Simulation summary

Formula, Functional, Remark, Result
tantalum contact on InAlP2(001), r2SCAN with HSE06 band edges, this method failed a lab check: a barrier's change between two contacts on one III–V crystal; this method failed a lab check: a barrier's change between two nitrides or other such compounds on Si or Ge, electron barrier 1.03 eV; hole barrier 1.20 eV
P-6m2 MoP(10-10) on P42/mnm ZnSb2O6(100), r2SCAN+rVV10 with HSE06 band edges, this method failed a lab check: a barrier's change between two metals on one substrate, electron barrier -0.286 eV; hole barrier 3.10 eV
trinickel silicide (110)/CuBS2(101), r2SCAN+rVV10 with HSE06 band edges, this method failed a lab check: a barrier's change between two metals on one substrate, electron barrier 1.82 eV; hole barrier 0.921 eV
molybdenum(110)/ML gallium telluride, r2SCAN+rVV10 with HSE06 band edges, "this method failed a lab check: a barrier's change between two contacts, against spectra", electron barrier 0.660 eV; hole barrier 1.46 eV
"silver(111)/digallium pentatelluride (100), coincidence cell 3", r2SCAN+rVV10 with HSE06 band edges, this method failed a lab check: a barrier's change between two metals on one substrate, electron barrier 1.19 eV; hole barrier 0.306 eV
NiGa contact on zinc selenide (001), r2SCAN with HSE06 band edges, this method failed a lab check: a barrier's change between two contacts on one III–V crystal; this method failed a lab check: a barrier's change between two nitrides or other such compounds on Si or Ge, electron barrier 0.904 eV; hole barrier 1.39 eV
"molybdenum disilicide (001)/AgScO2(01-12), coincidence cell 2", r2SCAN+rVV10 with HSE06 band edges, this method failed a lab check: a barrier's change between two metals on one substrate, electron barrier 1.01 eV; hole barrier 2.51 eV
a-Al0.5B0.5O0.33N0.78/gallium nitride gate stack, r2SCAN with hybrid band edges, a learned potential made the glass; this method failed a lab check: barrier for electrons, electron barrier 2.57 eV
CuAl(11-2)/zinc diselenide (110), r2SCAN+rVV10 with HSE06 band edges, this method failed a lab check: a barrier's change between two metals on one substrate, electron barrier 0.782 eV; hole barrier 0.871 eV
P63/mmc Tc(0001) on Fddd Ag2SO4(001), r2SCAN+rVV10 with HSE06 band edges, this method failed a lab check: a barrier's change between two metals on one substrate, electron barrier 1.38 eV; hole barrier 1.78 eV
"Fm-3m Co(110) on Fm-3m Rb2TeCl6(110), fit 4", r2SCAN+rVV10 with HSE06 band edges, this method failed a lab check: a barrier's change between two metals on one substrate, electron barrier 1.57 eV; hole barrier 1.51 eV
niobium digermanide (0001)/lithium oxide (111), r2SCAN+rVV10 with HSE06 band edges, this method failed a lab check: a barrier's change between two metals on one substrate, electron barrier 3.67 eV; hole barrier 3.00 eV
"aluminum(111)/bismuth niobate (100), coincidence cell 2", r2SCAN+rVV10 with HSE06 band edges, this method failed a lab check: a barrier's change between two metals on one substrate, electron barrier 1.12 eV; hole barrier 3.02 eV
zirconium trialuminide (001)/beryllium oxide (10-10), r2SCAN+rVV10 with HSE06 band edges, this method failed a lab check: a barrier's change between two metals on one substrate, electron barrier 4.56 eV; hole barrier 5.03 eV
tetragonal yttrium disilicide (001)/calcium fluoride (111), r2SCAN+rVV10 with HSE06 band edges, this method failed a lab check: a barrier's change between two metals on one substrate, electron barrier 3.25 eV; hole barrier 6.24 eV
tin(100)–titanium dioxide (101) (rutile type) interface, r2SCAN+rVV10 with HSE06 band edges, -, electron barrier 0.352 eV
Ta3Al2C(110)/c-BN(110), r2SCAN+rVV10 with HSE06 band edges, this method failed a lab check: a barrier's change between two metals on one substrate, electron barrier 2.86 eV; hole barrier 2.93 eV
SrSn(010)/scandium phosphate (110), r2SCAN+rVV10 with HSE06 band edges, this method failed a lab check: a barrier's change between two metals on one substrate, electron barrier 0.846 eV; hole barrier 5.86 eV
bismuth(0001)–thortveitite-type yttrium disilicate (110) interface, r2SCAN+rVV10 with HSE06 band edges, -, electron barrier 3.11 eV
platinum(100)/thallium indium diselenide (110), r2SCAN+rVV10 with HSE06 band edges, this method failed a lab check: a barrier's change between two metals on one substrate, electron barrier -0.00139 eV; hole barrier 0.950 eV
R-3m Y2C(10-14) on P63/m Si3N4(10-10), r2SCAN+rVV10 with HSE06 band edges, this method failed a lab check: a barrier's change between two metals on one substrate, electron barrier 3.28 eV; hole barrier 2.51 eV
PdCoO2 on Si(110), r2SCAN with HSE06 band edges, this method failed a lab check: a barrier's change between two nitrides or other such compounds on Si or Ge, electron barrier -0.0458 eV; hole barrier 1.16 eV
LaCd(110)/ScPdSb(110), r2SCAN+rVV10 with HSE06 band edges, this method failed a lab check: a barrier's change between two metals on one substrate, electron barrier 0.428 eV; hole barrier -0.0284 eV
Ti2CCl2/ML indium monoselenide, r2SCAN+rVV10 with HSE06 band edges, "this method failed a lab check: a barrier's change between two contacts, against spectra", electron barrier 0.856 eV; hole barrier 1.56 eV
Rh2Si contact on indium phosphide (001), r2SCAN with HSE06 band edges, this method failed a lab check: a barrier's change between two contacts on one III–V crystal; this method failed a lab check: a barrier's change between two nitrides or other such compounds on Si or Ge, electron barrier 0.437 eV; hole barrier 0.899 eV
cobalt aluminide (110)/thorium oxytelluride (001), r2SCAN+rVV10 with HSE06 band edges, this method failed a lab check: a barrier's change between two metals on one substrate, electron barrier -0.222 eV; hole barrier 0.763 eV
tantalum hemicarbide (0001)/indium antimonide (111)A, r2SCAN+rVV10 with HSE06 band edges, this method failed a lab check: a barrier's change between two metals on one substrate, electron barrier 0.222 eV; hole barrier -0.133 eV
lead(111)/ML zirconium triselenide, r2SCAN+rVV10 with HSE06 band edges, "the sheet didn't stay whole; this method failed a lab check: a barrier's change between two contacts, against spectra", electron barrier 0.509 eV; hole barrier 0.715 eV
iridium monosilicide contact on germanium(110), r2SCAN with HSE06 band edges, -, electron barrier 0.619 eV; hole barrier 0.0337 eV
copper monotelluride (001)/hexagonal gallium nitride (10-10), r2SCAN+rVV10 with HSE06 band edges, this method failed a lab check: a barrier's change between two metals on one substrate, electron barrier 1.91 eV; hole barrier 1.29 eV
Cu3Au(111)–fluorite-type strontium fluoride (111) interface, r2SCAN+rVV10 with HSE06 band edges, -, electron barrier 3.68 eV
"Im-3m Na(100) on Pnma SrCaSi(001), fit 3", r2SCAN+rVV10 with HSE06 band edges, this method failed a lab check: a barrier's change between two metals on one substrate, electron barrier 0.235 eV; hole barrier 0.606 eV